compound; space group; functional; mean atomic volume [Å3/atom]
Hf2ZrSe4Te2; Cm; rev-vdW-DF2; 26.7